DFT results

In4GaP3Sb2 (space group R3m, No. 160), +0.8% biaxial strain in the (11-20) plane; SOGGA; volume: 27.8 Å³ per atom
AlTaGe (space group P4/nmm, No. 129); r²SCAN+SOC; volume: 17.5 Å³ per atom